clean a-HfO₂ surface, reaction MoO2Cl2 → MoO2Cl* + Cl* at a full inhibitor layer of butanethiol (bound by BuSH → C4H9S* + H*; 0.8 per nm²), surface cell area 1.19 nm² | r2SCAN+rVV10 (remark: not checked against measurements; one patch of a glass that a learned potential made) | reaction energy from the separated reactants to the adsorbed products -2.40 eV
O vacancy near the interface of SiO₂ on Si₀.₇₅Ge₀.₂₅(001) strained to Si, 0.1 Å into the amorphous SiO2 from interface 1, total charge 0, reaction: Si-Si + HF → Si-F + H-Si | r2SCAN + harmonic transition-state theory (remark: one path at one site in one model; only H's modes are counted; no tunnelling; not checked against measurements) | hydrogen-to-deuterium isotope effect on the forward reaction rate at 125 °C 4.2 | hydrogen-to-deuterium isotope effect on the forward reaction rate at 400 °C 2.4 | kH/kD for the reverse reaction at 125 °C 2.6 | kH/kD for the reverse reaction at 400 °C 1.9